Simulation summary

crystal; symmetry; method; remark; transverse sound velocity vt of the polycrystalline aggregate [km/s]; elastic Debye temperature θD [K]
Ba2SrCaSe4; P2/m; GGA-PBEsol; -; 2.327; 244.4
Rb2AcYTe3S; Pm; PET-MAD-S 1.6 (machine-learned potential); -; 1.914; 188.3
CsMg2Zn2As3; Pmmm; GGA-PBEsol; -; 2.188; 248.8
CsSnH; P21/m; GGA-PBEsol; -; 1.165; 121.7
NbV3Au4Al4; C2/m; MACE-MPA-0 (machine-learned potential); not the ground state; 2.142; 286.4
K2GeBr4; C2/m; rev-vdW-DF2; -; 1.799; 187.7
Zn4SeS2Te; Cm; Stillinger-Weber (force field); -; 2.717; 318.9
MgCdZn2Se2S2; C2; MACE-MPA-0+D3(BJ) (machine-learned potential); -; 2.191; 257.0
Mg2Si2AsP3; C2; PET-OMAD-S (machine-learned potential); -; 3.196; 384.7
InAl2P2N; Imm2; r²SCAN; -; 3.863; 486.3
SrCrGe; P4/nmm; GGA-PBEsol; not the ground state; 2.405; 279.7
Ag2CdGeTeSe3; Cm; GGA-PBEsol; -; 1.567; 175.4
Y4SeS5; P-1; PET-OMat-S (machine-learned potential); -; 2.852; 315.8
Hf3NbSn2; Amm2; MACE-MPA-0 (machine-learned potential); -; 1.789; 217.5
Ga2Al5P7; Imm2; GGA-PBEsol; -; 4.078; 494.6
CsLiTeBr4Cl2; C2; GGA-PBEsol; -; 1.129; 114.4
Al2AsSb; R3m; GGA-PBEsol; -; 2.868; 320.6
Mg6Se5S; P-62m; PET-OMAD-S (machine-learned potential); -; 2.940; 359.9
SrBiS2Cl; C2/m; GGA-PBEsol; -; 1.557; 170.6
YScV2O8; I-4; r²SCAN; -; 3.678; 549.9
ZnCdHg3STe4; Cm; GGA-PBEsol; -; 1.497; 159.3
Nb3Co2In3; P-62m; GGA-PBEsol; -; 2.807; 364.8
LaLuNi6Cu4; P6/mmm; GGA-PBEsol; -; 2.685; 373.8
La2YScO6; P1; GGA-PBEsol; -; 3.024; 406.5